Calculated properties

Formula	Symmetry	Theory	B0 [GPa]
trigonal In₅GaP₅Sb	P3m1	DFT-PBEsol	62